adlayer of TaCp on Al-terminated Al3Ta(110), simulation cell of 1.4 nm² in the surface plane / optB88-vdW//rev-vdW-DF2 (remark: not checked against measurements; a forced packing, past saturation) / average formation energy per adsorbate at a coverage of 5.0 nm⁻², relative to bulk Ta and gas-phase CH<sub>4</sub> and H<sub>2</sub>: 5.97 eV
SiH<sub>3</sub> overlayer on tetragonal MoSi<sub>2</sub>(112) with Si termination, simulation cell of 1.24 nm² in the surface plane / rev-vdW-DF2 (remark: not checked against measurements) / mean energy of formation per adsorbate from SiH<sub>4</sub>(g) and H<sub>2</sub>(g) at 0.8 per nm²: -0.78 eV / mean energy of formation per adsorbate from SiH<sub>4</sub>(g) and H<sub>2</sub>(g) at 2.4 per nm²: -0.74 eV / mean energy of formation per adsorbate from SiH<sub>4</sub>(g) and H<sub>2</sub>(g) at 3.2 per nm²: -0.72 eV / mean energy of formation per adsorbate from SiH<sub>4</sub>(g) and H<sub>2</sub>(g) at 4.8 per nm²: -0.68 eV / mean energy of formation per adsorbate from SiH<sub>4</sub>(g) and H<sub>2</sub>(g) at 5.6 per nm²: -0.59 eV / mean energy of formation per adsorbate from SiH<sub>4</sub>(g) and H<sub>2</sub>(g) at 6.5 per nm²: -0.51 eV
an adlayer of CH3C on Hf/N-terminated HfN(100), 1.03 nm² cell / RPBE//rev-vdW-DF2 (remark: not checked against measurements; the program warned about an electronic state) / mean energy of formation per adsorbate from CH<sub>4</sub>(g) and H<sub>2</sub>(g) at 1.0 per nm²: 3.48 eV / mean energy of formation per adsorbate from CH<sub>4</sub>(g) and H<sub>2</sub>(g) at 1.9 per nm²: 3.49 eV / mean energy of formation per adsorbate from CH<sub>4</sub>(g) and H<sub>2</sub>(g) at 2.9 per nm²: 3.49 eV / mean energy of formation per adsorbate from CH<sub>4</sub>(g) and H<sub>2</sub>(g) at 3.9 per nm²: 3.48 eV / mean energy of formation per adsorbate from CH<sub>4</sub>(g) and H<sub>2</sub>(g) at 4.9 per nm²: 3.57 eV / mean energy of formation per adsorbate from CH<sub>4</sub>(g) and H<sub>2</sub>(g) at 5.8 per nm²: 3.62 eV
cyclopentadienyl (Cp) adlayer on Ru(10-11), simulation cell of 0.93 nm² in the surface plane / rev-vdW-DF2 (remark: not checked against measurements) / mean energy of formation per adsorbate from CH<sub>4</sub>(g) and H<sub>2</sub>(g) at 1.1 per nm²: 3.27 eV / mean energy of formation per adsorbate from CH<sub>4</sub>(g) and H<sub>2</sub>(g) at 2.2 per nm²: 3.42 eV / mean energy of formation per adsorbate from CH<sub>4</sub>(g) and H<sub>2</sub>(g) at 3.2 per nm²: 3.64 eV
atomic nitrogen adsorbed as a layer on Si-terminated NiSi<sub>2</sub>(111), simulation cell of 1.15 nm² in the surface plane / rev-vdW-DF2 (remark: not checked against measurements; the surface itself rearranges; lies above a mixture of thinner and denser layers in rev-vdW-DF2; may be far too high, as forms that rebuild the surface were set aside) / adlayer formation energy per adsorbate at 3.5/nm², with gas-phase N<sub>2</sub> as the reference state: 0.12 eV / adlayer formation energy per adsorbate at 7.8/nm², with gas-phase N<sub>2</sub> as the reference state: -0.20 eV
molybdenum (111) surface with adsorbed N(CH<sub>3</sub>)<sub>2</sub>, simulation cell of 1.2 nm² in the surface plane / optB88-vdW//rev-vdW-DF2 (remark: a forced packing, past saturation) / integral formation energy per adsorbate at 6.7 nm⁻² coverage, vs. CH<sub>4</sub>(g), NH<sub>3</sub>(g) and H<sub>2</sub>(g): 1.35 eV / integral formation energy per adsorbate at 7.5 nm⁻² coverage, vs. CH<sub>4</sub>(g), NH<sub>3</sub>(g) and H<sub>2</sub>(g): 1.90 eV
rhodium (111) surface with adsorbed Al(CH<sub>3</sub>), simulation cell of 1.01 nm² in the surface plane / r²SCAN+rVV10//rev-vdW-DF2 (remark: not checked against measurements; the slab's lower magnetic state isn't used) / average formation energy per adsorbate at a coverage of 1.0 nm⁻², relative to bulk Al and gas-phase CH<sub>4</sub> and H<sub>2</sub>: -1.39 eV / average formation energy per adsorbate at a coverage of 4.0 nm⁻², relative to bulk Al and gas-phase CH<sub>4</sub> and H<sub>2</sub>: -1.56 eV / average formation energy per adsorbate at a coverage of 6.0 nm⁻², relative to bulk Al and gas-phase CH<sub>4</sub> and H<sub>2</sub>: -1.59 eV / average formation energy per adsorbate at a coverage of 7.0 nm⁻², relative to bulk Al and gas-phase CH<sub>4</sub> and H<sub>2</sub>: -1.59 eV / average formation energy per adsorbate at a coverage of 7.9 nm⁻², relative to bulk Al and gas-phase CH<sub>4</sub> and H<sub>2</sub>: -1.55 eV / average formation energy per adsorbate at a coverage of 8.9 nm⁻², relative to bulk Al and gas-phase CH<sub>4</sub> and H<sub>2</sub>: -1.46 eV
adlayer of Cp on Al/Sc-terminated Al<sub>3</sub>Sc(111), simulation cell of 1.16 nm² in the surface plane / RPBE//rev-vdW-DF2 (remark: not checked against measurements; the surface itself rearranges) / mean energy of formation per adsorbate from CH<sub>4</sub>(g) and H<sub>2</sub>(g) at 3.4 per nm²: 6.24 eV
nickel (111) surface with adsorbed CH<sub>3</sub>O, simulation cell of 0.85 nm² in the surface plane / RPBE//rev-vdW-DF2 (remark: not checked against measurements) / integral formation energy per adsorbate at 9.4 nm⁻² coverage, vs. CH<sub>4</sub>(g), H<sub>2</sub>O(g) and H<sub>2</sub>(g): 2.06 eV / integral formation energy per adsorbate at 10.6 nm⁻² coverage, vs. CH<sub>4</sub>(g), H<sub>2</sub>O(g) and H<sub>2</sub>(g): 2.30 eV
adlayer of Cp on Al-terminated θ-CuAl2(001), simulation cell of 1.46 nm² in the surface plane / RPBE//rev-vdW-DF2 (remark: not checked against measurements) / mean energy of formation per adsorbate from CH<sub>4</sub>(g) and H<sub>2</sub>(g) at 0.7 per nm²: 6.26 eV / mean energy of formation per adsorbate from CH<sub>4</sub>(g) and H<sub>2</sub>(g) at 1.4 per nm²: 6.33 eV / mean energy of formation per adsorbate from CH<sub>4</sub>(g) and H<sub>2</sub>(g) at 2.1 per nm²: 6.42 eV / mean energy of formation per adsorbate from CH<sub>4</sub>(g) and H<sub>2</sub>(g) at 2.7 per nm²: 6.49 eV / mean energy of formation per adsorbate from CH<sub>4</sub>(g) and H<sub>2</sub>(g) at 3.4 per nm²: 6.77 eV / mean energy of formation per adsorbate from CH<sub>4</sub>(g) and H<sub>2</sub>(g) at 4.1 per nm²: 7.04 eV
an adlayer of SiH3 on Si-terminated MnP-type RhSi(011) (axes b < a < c), 1.58 nm² cell / r²SCAN+rVV10//rev-vdW-DF2 (remark: not checked against measurements; at best metastable in rev-vdW-DF2) / mean energy of formation per adsorbate from SiH<sub>4</sub>(g) and H<sub>2</sub>(g) at 0.6 per nm²: -1.26 eV / mean energy of formation per adsorbate from SiH<sub>4</sub>(g) and H<sub>2</sub>(g) at 8.2 per nm²: -0.71 eV / mean energy of formation per adsorbate from SiH<sub>4</sub>(g) and H<sub>2</sub>(g) at 8.8 per nm²: -0.63 eV
an adlayer of atomic Co on Co/Si-terminated CoSi(100), 1.17 nm² cell / optB88-vdW//rev-vdW-DF2 (remark: not checked against measurements) / E<sub>f</sub> per adsorbate at 0.9 nm⁻² (average, referenced to bulk Co): 1.08 eV / E<sub>f</sub> per adsorbate at 20.5 nm⁻² (average, referenced to bulk Co): 0.33 eV / E<sub>f</sub> per adsorbate at 23.0 nm⁻² (average, referenced to bulk Co): 0.41 eV
cyclopentadienyl (Cp) adlayer on Ir(111), simulation cell of 1.03 nm² in the surface plane / rev-vdW-DF2 (remark: not checked against measurements) / mean energy of formation per adsorbate from CH<sub>4</sub>(g) and H<sub>2</sub>(g) at 1.0 per nm²: 3.68 eV / mean energy of formation per adsorbate from CH<sub>4</sub>(g) and H<sub>2</sub>(g) at 1.9 per nm²: 3.83 eV / mean energy of formation per adsorbate from CH<sub>4</sub>(g) and H<sub>2</sub>(g) at 2.9 per nm²: 4.01 eV / mean energy of formation per adsorbate from CH<sub>4</sub>(g) and H<sub>2</sub>(g) at 3.9 per nm²: 4.41 eV
an adlayer of OH on Al/Rh-terminated RhAl(110), 1.01 nm² cell / optB88-vdW//rev-vdW-DF2 (remark: not checked against measurements; the surface itself rearranges) / mean energy of formation per adsorbate from H<sub>2</sub>O(g) and H<sub>2</sub>(g) at 9.9 per nm²: -0.85 eV / mean energy of formation per adsorbate from H<sub>2</sub>O(g) and H<sub>2</sub>(g) at 11.9 per nm²: -0.86 eV / mean energy of formation per adsorbate from H<sub>2</sub>O(g) and H<sub>2</sub>(g) at 13.8 per nm²: -0.82 eV
CH overlayer on NiSi(111) with both Ni and Si exposed, simulation cell of 1.16 nm² in the surface plane / optB88-vdW//rev-vdW-DF2 (remark: not checked against measurements; the surface itself rearranges) / mean energy of formation per adsorbate from CH<sub>4</sub>(g) and H<sub>2</sub>(g) at 6.9 per nm²: 1.20 eV / mean energy of formation per adsorbate from CH<sub>4</sub>(g) and H<sub>2</sub>(g) at 10.4 per nm²: 1.31 eV / mean energy of formation per adsorbate from CH<sub>4</sub>(g) and H<sub>2</sub>(g) at 11.2 per nm²: 1.39 eV / mean energy of formation per adsorbate from CH<sub>4</sub>(g) and H<sub>2</sub>(g) at 12.1 per nm²: 1.54 eV
NH<sub>2</sub> adlayer/C49-TiSi<sub>2</sub>(021) (Si-terminated, a < c < b), simulation cell of 1.36 nm² in the surface plane / rev-vdW-DF2 (remark: not checked against measurements) / mean energy of formation per adsorbate from NH<sub>3</sub>(g) and H<sub>2</sub>(g) at 0.7 per nm²: -1.39 eV / mean energy of formation per adsorbate from NH<sub>3</sub>(g) and H<sub>2</sub>(g) at 3.7 per nm²: -1.05 eV / mean energy of formation per adsorbate from NH<sub>3</sub>(g) and H<sub>2</sub>(g) at 5.2 per nm²: -0.88 eV / mean energy of formation per adsorbate from NH<sub>3</sub>(g) and H<sub>2</sub>(g) at 7.4 per nm²: -0.73 eV